Simulation summary

2H-NbTe<sub>2</sub>; the RPA on formation and cohesion (on r²SCAN's orbitals); RPA cohesive energy 4.32 eV atom⁻¹; random-phase-approximation (RPA) formation energy -0.53 eV atom⁻¹
Mn3B4 (Immm); r2SCAN; modulus of rigidity 183 GPa; modulus of elasticity 439 GPa
MnCo3Ga4 (I4/mmm); r2SCAN; formation energy -0.1 eV atom⁻¹
Ba<sub>7</sub>Ir<sub>2</sub>O<sub>12</sub>(O<sub>2</sub>) (C2, No. 5); r2SCAN; atomic volume 17 Å³/atom